Formula & Space group & Case & Method & Result \\
\hline
Ta2HfSi2 & P4/mbm & - & PET-MAD-S 1.6 (machine-learned potential) & ΔHf -0.7 eV per atom \\
In4Ga2AsSb5 & Pmm2 & - & r²SCAN & ρ_calc 5.568 g/cm³; average nearest-neighbor distance ⟨dNN⟩ 2.680 Å; lattice parameter a 4.483 Å; unit-cell edge length b 13.46 Å; length of lattice vector c 6.338 Å; average distance between In and its 4 nearest neighbours 2.802 Å \\
Sn3Si5C3Ge5 & Pm & - & HSE & D(E) averaged from about 0.4 eV below to about 0.4 eV above EF 0.053 states/eV per atom \\
Hf2InC & R3m & - & r²SCAN-L & D(E) averaged from about 0.2 eV below to about 0.2 eV above EF 0.244 states/eV per atom; Fermi velocity averaged over the Fermi surface 6.203 10⁵ m/s \\
PtLa2As & Cmcm & - & r²SCAN & atomic volume 28 Å^3/atom \\
Mo11V & Immm & - & PET-MAD-S 1.6 (machine-learned potential) & atomic volume 16 Å^3/atom \\
Zn2Ni3Mn & P4/mmm & - & r²SCAN & D(E) averaged from about 0.4 eV below to about 0.4 eV above EF 0.409 states/eV per atom; electron spin polarization in an energy window around EF -12.66 %; largest local magnetic moment (spin contribution) 3.756 μ_B \\
Cu2SiTe4 & I-42m & substitutional iodine impurity at the tellurium site, x_I = 5% & r²SCAN+D3(BJ)+SOC & D(E) averaged from about 0.4 eV below to about 0.4 eV above EF 0.559 states/eV per atom \\